{"formula": "Co₃Fe", "sg": "P4/mmm, #123", "case": "substitutional Ru impurity at the Co site (Ru_Co) (next to 12 Co), 1 out of 24", "xc": "r2SCAN meta-GGA", "lattice parameter a [Å]": 2.486, "c [Å]": 7.267, "average distance from the dopant site to its 12 nearest neighbors [Å]": 2.528, "relative change in volume per atom [%]": 1.227}
{"formula": "LaHg", "sg": "P4/mmm", "case": "Cd substituting for Hg, under +3% of biaxial strain in the (001) plane, 12.5% Cd", "xc": "GGA-PBEsol", "lattice parameter a [Å]": 3.957, "c [Å]": 3.661, "average distance from the dopant site to its 14 nearest neighbors [Å]": 3.566, "relative change in volume per atom [%]": 0.121}
{"formula": "Ti₄C₃", "sg": "R-3m, #166", "case": "substitutional Zn impurity at the Ti site (Zn_Ti) (site 2 of 2), 1 out of 16", "xc": "GGA-PBEsol", "lattice parameter a [Å]": 3.534, "c [Å]": 23.82, "average distance from the dopant site to its 4 nearest neighbors [Å]": 2.216, "relative change in volume per atom [%]": -0.605}
{"formula": "TaNb₂CN₂", "sg": "I4mm, #107", "xc": "r2SCAN meta-GGA", "lattice parameter a [Å]": 3.133, "c [Å]": 13.42, "mass density [g/cm³]": 10.26, "average distance from each atom to its closest neighbor [Å]": 2.152, "min. internuclear distance [Å]": 2.067}